DFT results

At the sX-LDA level, an ordered GaP0.2Sb0.8(100) slab in No. 44 (film 6.3 angstroms in thickness) shows an electron affinity of 4.80 eV.

According to r2SCAN+D4, a CdZn2O3(100) slab in No. 119 (film 9.9 angstroms in thickness) has an electron affinity of 4.88 eV.

At the HSE06 level, a RbVBr3(10-10) slab in No. 194 (film 19.0 angstroms in thickness) shows an electron affinity of 1.39 eV.

At the SG4 level, the (010) surface of Ga5NPAs3 in Cm (7.6 Å film) shows an electron affinity of 3.72 eV.

According to PBEsol, a MgZn2S3(010) slab in No. 44 (film 5.8 angstroms in thickness) has an electron affinity of 3.96 eV.

At the BEEF-vdW level, the (100) surface of Li2BaGeO4 in I-42m (13.4 Å film) shows an electron affinity of 3.22 eV.

According to optB86b-vdW, an Al5P2As2Sb(010) slab in No. 8 (film 4.0 angstroms in thickness) has an electron affinity of 3.80 eV.

At the LDA level, a ScCuSSe(001) slab in No. 12 (film 11.7 angstroms in thickness) shows an electron affinity of 4.06 eV.

At the HISS+SOC level, a LaSe2(001) slab in No. 14 (film 4.2 angstroms in thickness) shows an electron affinity of 3.36 eV.

According to r2SCAN+D3(BJ), a 2D form of Bi3SbS2Te4 in No. 6 (2 ML) (remark: doubtful) has an electron affinity of 4.42 eV.

According to TM, the (100) surface of SrSeO3 in Pnma (18.7 Å film) (remark: doubtful: the run may have ended in a false, metastable or unconverged electronic or spin state) has an electron affinity of 2.74 eV.

At the LDA level, a 2D form of Hf3SnS8 in No. 10 (2 ML) shows an electron affinity of 6.12 eV.

According to r2SCAN, an ordered Mg0.25Zn0.75Te(11-20) slab in No. 156 (film 6.5 angstroms in thickness) has an electron affinity of 3.27 eV.

According to rVV10, a 2D form of HgNO3I in No. 62 (1 layer thick) has an electron affinity of 4.33 eV.

According to SCAN, a MgY2F8(001) slab in No. 12 (film 12.9 angstroms in thickness) has an electron affinity of 0.99 eV.

At the PBEsol level, the (010) surface of YScInN3 in Pmmn (4.7 Å film) shows an electron affinity of 2.43 eV.

At the r2SCAN level, an ordered La2S0.5Se2.5(100) slab in No. 71 (film 4.3 angstroms in thickness) shows an electron affinity of 2.83 eV.

According to HSE12+SOC, a CsHgBiF6(11-20) slab in No. 149 (film 6.2 angstroms in thickness) has an electron affinity of 2.42 eV.

According to BLYP, a Ge_{Ga} center in a sheet of GaSF (1 out of 12) has an electron affinity of 5.61 eV.

According to r2SCAN, a BeCd3S2Te2(11-20) slab in No. 160 (film 10.5 angstroms in thickness) has an electron affinity of 3.92 eV.

According to PBEsol, an antifluorite Mg2Ge(111) slab in No. 225 (film 14.7 angstroms in thickness) has an electron affinity of 2.93 eV.

According to HSE06, a MgVO3(110) slab in No. 63 (film 4.7 angstroms in thickness) has an electron affinity of 2.31 eV.

According to HSE06, an ordered Mg0.8Zn0.2Se(11-20) slab in No. 160 (film 4.1 angstroms in thickness) has an electron affinity of 3.06 eV.

According to r2SCAN, a TbSeO3Cl(010) slab in No. 62 (film 7.0 angstroms in thickness) has an electron affinity of 4.38 eV.